- F5 In1 Sn1 (space group Immm, no. 71), +1.5% isotropic strain within the (001) plane: DFT-r2SCAN strain component in the direction normal to (001) -0.369 %
- α-iron disilicide: DFT-r2SCAN (remark: without LO-TO splitting) ω_max(Γ) 559 1/cm
- Li1 Ni7 (space group Fm-3m, no. 225), fixed PtNi7 cell: DFT-HSE06 (remark: without LO-TO splitting) ω_max(Γ) 387 1/cm
- bcc gold: DFT-HSE06 computed electronic band gap 0.0 eV [experimental value: Au (phase not stated): band gap 0 eV (a metal, no gap)]
- Ca2 Mg3 Y1 (space group P4/mmm, no. 123): DFT-HSE06 computed electronic band gap 0.0 eV
- InAl4PAs4 (space group R3m), +1.5% uniaxial strain along [0001]: DFT-r2SCAN softest optical mode frequency at q = 0 (negative if unstable) 44.11 1/cm, mean clamped-ion dielectric constant 8.663, n∞ (orientational average) 2.943
- Al1 Ga1 In2 P1 Sb3 (space group Cm, no. 8): DFT-r2SCAN Γ-point frequency of the computational cell's topmost phonon branch 328.1 1/cm
- SiTe (silicon monotelluride) (space group F-43m, no. 216): rev-vdW-DF2 density of electronic states g(E) within roughly 0.2 eV on either side of the Fermi level 0.445 states/eV per atom, average band velocity magnitude at EF 5.026 10⁵ m/s, energy difference ΔE with respect to the Cmc21 phase 565.2 meV atom⁻¹